At the GGA-PBEsol level, TaSiAs [P4/nmm] shows a phonon-limited resistivity at 300 K along the best direction of 34.32 μΩ cm, a ratio of the highest to the lowest resistivity by direction of 1.16, a phonon-limited resistivity at 77 K by Ziman's formula of 5.21 μΩ cm, a rise of the phonon-limited resistivity with temperature at 300 K of 0.38 % per K, a Drude lifetime of the electrons at 300 K of 17.6 fs and a plasma energy in PBEsol of 2.71 eV.
At the PBEsol, quasi-harmonic to first order level, Sm2SbN [P4/nmm] shows a mean linear thermal expansion from 300 to 1000 K by PBEsol of 9.7 10⁻⁶/K, a mean linear thermal expansion at 300 K by PBEsol of 9.3 10⁻⁶/K and a mean Grüneisen parameter at 300 K by PBEsol of 1.29.
At the r2SCAN, quasi-harmonic to first order level, melilite-type Eu2MgSi2O7 shows a mean linear thermal expansion at 300 K by r2SCAN of 9.1 10⁻⁶/K, a mean linear thermal expansion from 300 to 1000 K by r2SCAN of 10.3 10⁻⁶/K, a mean Grüneisen parameter at 300 K by r2SCAN of 1.20 and a thermal pressure coefficient at 300 K by r2SCAN of 2.56 MPa/K.
According to r2SCAN+rVV10 with independent particles and HSE06's gap, at long wavelengths, ilmenite AgSbO3 [R-3] has a long-wave birefringence by independent particles of 0.002 and a long-wave refractive index by independent particles of 2.02.
According to r2SCAN+D4, Bi2O2Se [I4/mmm] has a net magnetic moment of 0.00 μB per atom.
According to r²SCAN, Sc2TlC [P63/mmc] has a resistivity at 300 K of 13.9 μΩ cm.
At the r²SCAN level, CeZr2O6 [Pca21] shows a formation energy of -3.68 eV per atom.
At the r2SCAN+rVV10 level, LiBa2Bi2Sb [I4mm] shows a share of sunlight that a flat surface absorbs of 46 %, a plasmonic quality −ε1/ε2 at 1064 nm of 3.84, a reflectance at 1064 nm of 71 %, a transmittance of daylight through a film 10 nm thick of 67 % and a contrast of the reflectance between polarisations at 1064 nm of 66 points.